Formula, Symmetry, Case, Functional, Remark, Result
bare Rh(111), -, "C atom (in C2H5Zn; bonded to 3 H and C) of the adsorbed product of the step ZnEt2 → ZnEt* + Et*, coverage 1.01 per nm²", r2SCAN+rVV10, the product may have lower forms, d_min(C–H) 1.09 Å; C-H bond length (max) 1.10 Å; C-C bond distance 1.53 Å; height above the topmost non-hydrogen atom of the adsorbate-free surface 4.0 Å
H interstitial in amorphous In-Ga-Zn-O (In:Ga:Zn = 3:2:1), -, "q = 0, d(H–Ga) = 1.91 Å, d(H–In) = 2.43 Å, d_min(H···O) = 2.13 Å", r²SCAN, a learned potential made the glass, q_Bader(H) -0.12 e
clean RuAl(110), -, "surface Ru atom (bonded to 6 Al and 4 Ru, and to Cl of the adsorbate; 0.1 Å above the adsorbate-free surface's top heavy atom; one of 2 alike) beside intact adsorbed SiH2Cl2, adsorbed at a surface density of 1.00 × 10¹⁴ per cm²", r2SCAN on r2SCAN+rVV10 geometries, "at best metastable, as a reacted form is lower", "Ru Bader charge (ground state) -1.65 e; Ru Bader charge (core-hole state, incl. hole charge) -1.48 e"
C-for-Si substitution in the near-interface region of the SiO2/4H-SiC(1-100) stack, -, "2.8 Å into the 4H-SiC from interface 1, at a site bonded to 4 C, Fermi level at the VBM of 4H-SiC, against graphite and Si", r²SCAN, one site in one model; not checked against measurements, formation energy of the defect with charge q = 0 4.18 eV; formation energy of the defect with charge q = -1 7.09 eV
hydroxylated m-ZrO2(-111) surface (4.5 bridging OH/nm²), -, "reaction [C6H5N]H* + Hf(NMe2)4 → [C6H5N]Hf(NMe2)3* + HNMe2 (Hf(NMe2)4 = tetrakis(dimethylamido)hafnium) at a full inhibitor layer of aniline (bound by aniline + OH* → C6H6N* + H2O; 2.3 per nm²), less one molecule per cell,, 1.33 nm² periodic slab, gas held at 10 Pa", transition-state theory on ωB97M-V//r2SCAN+rVV10, "not checked against measurements; from a constrained structure, not a true saddle; the top may be a constrained point on the way into the layer; with estimated vibrations", log10(k/s⁻¹) from the adsorbed state at 250 °C 5.6
the gas-phase reaction Sc(OtBu)3 → Sc(OH)(OtBu)2 + Me2C=CH2, -, -, ωB97M-V//PBE0-D3(BJ), not checked against measurements, "ΔH^‡(298 K), single step 267.5 kJ/mol; GTS − G_reactants at 298 K and 1 bar, single step 272 kJ/mol; GTS − G_reactants at 500 K and 1 bar, single step 275 kJ/mol; GTS − G_reactants at 700 K and 1 bar, single step 278 kJ/mol"
SiO2 on the polar faces of GaN, -, O atom (bonded to 1 H at 0.97 Å and 2 Si at 1.78 Å; 1.9 Å from the defect's centre; 2.8 Å into the amorphous SiO2 from the interface at the Ga face (0001) of GaN) at a Ga dangling bond (backed by three N) with added H (charge +2; 1.1 Å into the amorphous SiO2 from the interface at the Ga face (0001) of GaN) in a stack, HSE06 ΔSCF, atoms' shifts narrowly missed their lab check; one small model of the interface; the passivant doesn't stay bonded at the defect; a bond of the stack has broken; the defect has rebonded away from its first site, O 1s XPS peak shift toward higher binding energy from the average position inside the amorphous SiO2 before the defect is introduced 4.02 eV
indium(III) nitride (InN), -, Hf_In center, DD-RSH-CAM, a further charge may be stable; this method missed its lab check, maximum stable charge state 1 e; lowest value of q among the stable charge states 0.00 e
CO over fluorinated rutile TiO2(110) bearing F at 5.2 nm⁻² in terminal and 5.2 nm⁻² in bridging sites, -, "intact molecule, surface coverage 0.87 nm^-2", r2SCAN+rVV10, "the surface is metastable, as it has a lower form", surface deformation energy 0.00 eV; E(adsorbate in adsorbed geometry) − E(relaxed free adsorbate) 0.00 eV; adsorbate-surface interaction energy relative to the deformed fragments -0.14 eV; nonlocal vdW term of the adsorption energy -0.09 eV; zero-point energy change upon adsorption (ΔZPE) 0.02 eV; top harmonic vibrational wavenumber of the adsorbate 2201 cm⁻¹
amorphous Ga-Zn-O with Ga:Zn = 1:5, -, "O vacancy (charge +1; the missing O was bonded to 2 Ga and 1 Zn; nearest metals Ga at 1.4 Å, Ga at 1.7 Å, Zn at 2.6 Å, Zn at 3.1 Å and Zn at 3.2 Å)", HSE06, not checked against measurements; a learned potential made the glass; the structure isn't a minimum in HSE06, ΔE vs. the mean of the q+1 and q−1 charge states (state q never stable if ΔE > 0) 0.79 eV
ruthenium metal (Ru), P6_3/mmc, Mo_Ru center, RPBE on r2SCAN geometries, not checked against measurements, Mo defect formation energy (reference: elemental bulk Mo) -0.24 eV
NiAl, Pm-3m, "S trapped at a vacancy of Al, S next to 8 Ni and 6 Al, including the vacancy's formation, S taken from H2S with release of H2, removed Al referred to the pure element", r2SCAN+rVV10 on rescaled r2SCAN geometries, not checked against measurements, solution energy E_sol excluding zero-point energy 2.76 eV; ZPE-corrected solution energy (ZPE from r2SCAN) 2.63 eV
aqueous cleavage of the Si-Ge bond of Si(OSiH3)2(GeH3)-GeH3 (a cluster model of SiGe under its native oxide) by water, -, "direct reaction in pure water with 3 more waters included explicitly, no intermediate adduct", ωB97M-V/SMD//B3LYP-D4, this method missed its lab check; the change with temperature is unreliable; ωB97M-V's barriers for Ge and SiGe are far above those from measured etch rates, "Gibbs free energy barrier at 80 °C (largest rise from the reactants or any preceding minimum) 81.0 kJ/mol; log10 k (Eyring, per bond, k in s⁻¹, 80 °C, pure water) 0.9; Gibbs free energy barrier at 160 °C (largest rise from the reactants or any preceding minimum) 94.4 kJ/mol; log10 k (Eyring, per bond, k in s⁻¹, 160 °C, pure water) 1.6"
a-HfO2 with an OH site density of 6.7 sites/nm², -, "reaction [C2H2N3]* + Hf(NMe2)4 → NMe2* + [C2H2N3]Hf(NMe2)3* (Hf(NMe2)4 = tetrakis(dimethylamido)hafnium) at a full inhibitor layer of 1,2,4-triazole (bound by triazole + OH* → C2H2N3* + H2O; 4.2 per nm²), 1.19 nm² surface unit cell", ωB97M-V//r2SCAN+rVV10, not checked against measurements; an unconfirmed saddle; one patch of a glass that a learned potential made, saddle-point energy relative to the isolated reactants -0.26 eV; ΔE‡ (from the adsorbed state) 1.20 eV
gas-phase dissociative ionization e⁻ + GaMe2(iBu) → GaMe(iBu)⁺ + CH3 + 2 e⁻, -, -, r2SCAN-D4//ωB97X-D3(BJ), not checked against measurements, thermochemical threshold Eth(0 K) 8.68 eV
Pd2Al3, P-3m1, Al-rich by 0.2 at.%, RPBE + transition-state theory with r2SCAN vibrations, the same calculation in r2SCAN missed its lab check on diffusion in compounds; a lower path may exist, "Ea of Pd net-transport diffusivity (not tracer) at 300 °C, ∥ c 2.72 eV; log₁₀ of the c-axis Pd diffusivity for net mass transport (not the tracer diffusivity) in cm²/s at 100 °C -38.3; log₁₀ of the c-axis Pd diffusivity for net mass transport (not the tracer diffusivity) in cm²/s at 300 °C -25.4; log₁₀ of the c-axis Pd diffusivity for net mass transport (not the tracer diffusivity) in cm²/s at 400 °C -21.9"
low-density a-InGaZnO4 model with ρ = 5.53 g·cm⁻³, -, "In atom (neighbours O at 2.05, 2.13, 2.16, 2.17 and 2.31 Å; nearest metal Ga at 3.10 Å; 2.26 Å from the defect) at an O vacancy (charge +2; the missing O was bonded to 2 In and 2 Ga; nearest metals In at 2.3 Å, Ga at 2.5 Å, In at 2.6 Å, Ga at 3.0 Å and Ga at 3.3 Å)", r2SCAN ΔSCF, "not checked against measurements; a learned potential made the glass; without the cell's charged background, about 0.2 eV higher per unit of positive charge", In 3d BE shift vs. mean In BE of the defect-free film 0.52 eV
Mn at the bcc Mo Σ19 (116)[1-10] symmetric tilt boundary, -, one impurity atom per 0.61 nm², RPBE, the same calculation in r2SCAN missed its lab check, "impurity segregation energy from substitutional solution in bulk molybdenum, energetically most favourable site (negative if bound) -1.04 eV"
gas-phase dissociative ionization e⁻ + Hmmp → (CH3)2COH + CH2OMe⁺ + 2 e⁻, -, parent molecule: 1-methoxy-2-methyl-2-propanol, ωB97M-V//ωB97X-D3(BJ), -, thermochemical threshold Eth(0 K) 10.46 eV
monoanion [TaO(OH)4(H2O)]⁻ in water solution, -, distorted octahedral singlet complex, ωB97M-V/SMD//B3LYP-D4 with no outer waters, -, intrinsic atomic orbital (IAO) charge of the Ta atom 1.88 e; q_IAO(H2O ligand) 0.10 e; ⟨q_IAO⟩ of the OH ligands -0.53 e; IAO-derived charge on the oxo (=O) ligand -0.88 e; intrinsic atomic orbital (IAO) charge of the most positive hydrogen 0.424 e
oxygen vacancy with incorporated nitrogen near the interface between amorphous Al2O3 and the amorphous InGa3Zn2O8 beneath it, -, "0.8 Å deep in a-InGa3Zn2O8, measured from interface 2", HSE06, one site in one model; a lower structure may be missing; includes a wider rearrangement of the stack; not checked against measurements, "energy required to remove the N atom to a free neutral atom at fixed defect charge +2 1.08 eV; binding energy of N relative to a free N atom (positive if bound), Fermi level at the VBM of amorphous InGa3Zn2O8 4.07 eV"
"amorphous multicomponent oxide with In, Ga and Zn cations in a mole ratio of 1:1:2", -, "O atom (bonded to 2 In and 1 Ga at 1.89 to 2.11 Å), sample 3, generated by quenching, no defect introduced", r²SCAN, such values missed their lab check; a learned potential made the glass, ¹⁷O NMR quadrupolar coupling parameter C_Q 5.53 MHz; electric-field-gradient (EFG) asymmetry η 0.49
"organosilicate glass (SiCOH) in porous form (methyl:Si = 2:3, cell formula Si27C18O45H54)", -, "reaction Si-O + NH3 → Si-NH2 + H-O of one molecule with one Si-O bond, attack on Si bonded to 3 O and 1 C, cleaving one 1.64 Å bond to O that bridges 2 Si at 128°, site chosen for low TS energy", rev-vdW-DF2 on r2SCAN+rVV10 geometries, the same calculation in r2SCAN+rVV10 missed its lab check on reaction energies; the glass is a bond-switching model, "reaction energy ΔE referenced to the isolated molecule and the bare glass, negative if favorable 0.11 eV"
tBuOH adsorbed on bare Ir(111), -, "coverage 0.98 per nm², intact", rev-vdW-DF2, the same calculation in r2SCAN+rVV10 missed its lab check, adsorption energy (negative if bound) -0.79 eV
magnesia (MgO), -, "H_i-H_i associate, lowest-energy configuration for each charge state", HSE06, the pair may not be bound; not checked against measurements, "Fermi level above EV at which the stable charge state changes between 0 and -2, for a hydrostatic volume change of -1.5% 6.143 eV; Fermi level above EV at which the stable charge state changes between 0 and -2, for a hydrostatic volume change of +1.5% 5.979 eV; (0/-2) transition level above the valence band maximum under +2% biaxial (001) in-plane strain, for the lowest-energy orientation 5.815 eV; thermodynamic transition level (0/-2) relative to the valence band maximum, uniaxial stress along [110] giving -1% strain, energetically preferred orientation 6.061 eV; thermodynamic transition level (0/-2) relative to the valence band maximum, uniaxial stress along [110] giving +1% strain, energetically preferred orientation 5.975 eV"
4H-carborundum, P6_3mc, "C_i-C_i associate, 4H polytype, charge +2, Cs symmetry, local vibrational mode: the 4th highest of 4, in a phonon gap", r²SCAN, -, modal kinetic energy fraction (one C at 1.36 Å from the defect C) 0.38; fraction of the mode's kinetic energy on a Si atom 1.83 Å from the defect's C atom 0.12; mode kinetic energy fraction on one of the two defect C atoms 0.11; modal kinetic energy fraction (one C at 1.41 Å from the defect C) 0.08
gas-phase reaction Zr(MeCp)(OH)3 → Zr(MeCp)(OH)2 + OH, -, -, PBE0-D3(BJ), not checked against measurements, BDE at 298 K 477.5 kJ/mol; reaction entropy at 298 K and 1 bar 158 J/(mol K)
amorphous In-Zn-O with In:Zn = 2:1, -, "In atom (neighbours O at 2.04, 2.06, 2.14, 2.15 and 2.41 Å; nearest metal In at 3.07 Å; 5.38 Å from the defect) at an O vacancy (charge +1; the missing O was bonded to 4 In; nearest metals In at 2.0 Å, In at 2.3 Å, In at 2.4 Å, In at 2.8 Å and Zn at 3.7 Å)", LAK on r2SCAN geometries, not checked against measurements; a learned potential made the glass; the structure isn't a minimum in HSE06; it may ionize in a larger cell; the isotropic part lacks core polarization; this form is never the stable one in HSE06, isotropic part of the ¹¹⁵In hyperfine tensor 69.6 MHz; ¹¹⁵In hyperfine coupling tensor principal component (smallest in magnitude) 67.4 MHz; ¹¹⁵In A-tensor principal value (middle by absolute value) 67.6 MHz; principal value of A(¹¹⁵In) with the largest magnitude 73.8 MHz
"NH-substituted 1T-PtSe2 single layer, NH on the Se sublattice, free-standing", -, -, HSE06, a hybrid suits the metal reservoir poorly; not checked against measurements, "formation energy when neutral (from N2 gas, H2 gas and solid Se) 1.60 eV"
amorphous Al2O3 with 7.2 OH per nm², -, "reaction O-H* + MoCl5 → O-MoCl4* + HCl at a full inhibitor layer of trichloro(propyl)silane (bound by Si(nPr)Cl3 + H* → SiC3H7Cl2* + HCl; 2.7 per nm²), less one molecule per cell,, 1.11 nm² cell", optB88-vdW//r2SCAN+rVV10, not checked against measurements; one patch of a glass that a learned potential made; the slab has a lower form, "saddle-point energy relative to the isolated reactants -0.34 eV; ΔE‡ (from the adsorbed state) 1.09 eV; TS energy on the inhibited surface relative to that on the uninhibited surface, each at its best site 0.88 eV; ΔEr for forming the adsorbed products from the non-interacting reactants -1.03 eV; reaction energy from the separated reactants to the separated products -0.97 eV"
H interstitial in amorphous In-Ga-Zn-O (In:Ga:Zn = 1:3:2), -, "per-site values, averaged", DD-PBE0, "a learned potential made the glass; leaves out levels buried in the valence band, so may be too shallow", "filled Kohn-Sham level of H relative to the conduction band minimum, charge -1 -3.37 eV"
aqueous [Fe(NO3)3(H2O)2], -, "pentagonal bipyramidal, sextet, ligand bound by 5 O; ligand, in any protonation state: nitrate", B3LYP-D4/C-PCM with no outer waters, -, highest harmonic vibrational frequency 3795 cm⁻¹